DFT (r2SCAN) gives SnEuLi in Pnma a shear modulus of 23 GPa and a Young's modulus of 56 GPa.
DFT (r2SCAN) predicts that BiHg2La in P4/mmm has a shear modulus of 21 GPa and a Young's modulus of 55 GPa.
DFT (r2SCAN) gives Ag6SnWS8 in F-43m a shear modulus of 7 GPa and a Young's modulus of 20 GPa.
DFT (r2SCAN) gives Ga3Co2Ti3 in P-62m a shear modulus of 84 GPa and a Young's modulus of 212 GPa.
DFT (r2SCAN) predicts that Co5Sc6 in Immm has a shear modulus of 50 GPa and a Young's modulus of 126 GPa.
DFT (r2SCAN) gives Hf3SrN4 in R-3m a shear modulus of 150 GPa and a Young's modulus of 365 GPa.
r2SCAN+rVV10 predicts that AgLa4Te3 in P2/c has a shear modulus of 23 GPa and a Young's modulus of 61 GPa.
DFT (r2SCAN) gives CoTbSi3 in I4mm a shear modulus of 79 GPa and a Young's modulus of 197 GPa.
DFT (r2SCAN) gives CaSO3 in Pnma a shear modulus of 29 GPa and a Young's modulus of 75 GPa.
DFT (r2SCAN) gives Nb3Pd in Pm-3n a shear modulus of 76 GPa and a Young's modulus of 202 GPa.
r2SCAN+rVV10 predicts that CrO5P in Pnma has a shear modulus of 38 GPa and a Young's modulus of 91 GPa.
r2SCAN+U gives FeAs2O6 in P-31m a shear modulus of 76 GPa and a Young's modulus of 196 GPa.
DFT (r2SCAN) predicts that SmIn2Bi in P4/mmm has a shear modulus of 19 GPa and a Young's modulus of 52 GPa.
r2SCAN+rVV10 predicts that CsNdMnS3 in Cmcm has a shear modulus of 18 GPa and a Young's modulus of 44 GPa.
r2SCAN+D4 predicts that zircon-type VLuO4 in I41/amd has a shear modulus of 59 GPa and a Young's modulus of 156 GPa.
DFT (r2SCAN) gives Hf2Cr2C3 in C2/m a shear modulus of 146 GPa and a Young's modulus of 349 GPa.
DFT (r2SCAN) predicts that MnCoLiO4 in Imma has a shear modulus of 81 GPa and a Young's modulus of 208 GPa.
DFT (r2SCAN) predicts that V5TaC4 in C2/m has a shear modulus of 121 GPa and a Young's modulus of 312 GPa.
DFT (r2SCAN) predicts that BaBS3 in P21/c has a shear modulus of 8 GPa and a Young's modulus of 22 GPa.
r2SCAN+rVV10 gives SO2 in Aea2 a shear modulus of 6 GPa and a Young's modulus of 16 GPa.
DFT (r2SCAN) gives InNb5C2 in Immm a shear modulus of 83 GPa and a Young's modulus of 220 GPa.
DFT (r2SCAN) predicts that NiAsO3 in P-31m has a shear modulus of 49 GPa and a Young's modulus of 126 GPa.
DFT (r2SCAN) predicts that Sn3Te4 in Cmmm has a shear modulus of 16 GPa and a Young's modulus of 41 GPa.
DFT (r2SCAN) predicts that Sc4O in Cmm2 has a shear modulus of 45 GPa and a Young's modulus of 114 GPa.
DFT (r2SCAN) gives Fe4MnB2P in I4/mcm a shear modulus of 121 GPa and a Young's modulus of 301 GPa.
DFT (r2SCAN) predicts that Mg3CaGeN4 in Cm has a shear modulus of 69 GPa and a Young's modulus of 174 GPa.
DFT (r2SCAN) gives Cu2La4F in I4/mmm a shear modulus of 19 GPa and a Young's modulus of 50 GPa.
DFT (r2SCAN) predicts that tetragonal SnP has a shear modulus of 43 GPa and a Young's modulus of 105 GPa.
r2SCAN+U predicts that O3-type CrKO2 has a shear modulus of 81 GPa and a Young's modulus of 201 GPa.
DFT (r2SCAN) gives Co9EuSi2 in I41/amd a shear modulus of 59 GPa and a Young's modulus of 155 GPa.
DFT (r2SCAN) predicts that CuV12Ge3 in Pmmm has a shear modulus of 82 GPa and a Young's modulus of 209 GPa.
DFT (r2SCAN) gives TaZrSi in I4/mmm a shear modulus of 74 GPa and a Young's modulus of 192 GPa.